Ca2AuGa (Amm2, No. 38) by r2SCAN → resistivity–mean free path product along the worst axis 21.4 ×10⁻¹⁶ Ω m²
RhTi5S10 (P-1, No. 2) by r2SCAN → resistivity–mean free path product along the worst axis 50.4 ×10⁻¹⁶ Ω m²
Ca2Ir2Zn3Al (Cm) by r2SCAN → resistivity–mean free path product along the worst axis 33.9 ×10⁻¹⁶ Ω m²
Zr7Co2Au2 (Imm2, No. 44) by r2SCAN → resistivity–mean free path product along the worst axis 47.7 ×10⁻¹⁶ Ω m²
MnAu6Sn (P4/mmm) by r2SCAN → resistivity–mean free path product along the worst axis 15.5 ×10⁻¹⁶ Ω m²
Mg5InAl2 (I4/mcm, No. 140) by r2SCAN → resistivity–mean free path product along the worst axis 14.8 ×10⁻¹⁶ Ω m²
ZrRhSi (Pnma) by r2SCAN → resistivity–mean free path product along the worst axis 23.9 ×10⁻¹⁶ Ω m²
BaRhSiN (P4/nmm) by r2SCAN → resistivity–mean free path product along the worst axis 305 ×10⁻¹⁶ Ω m²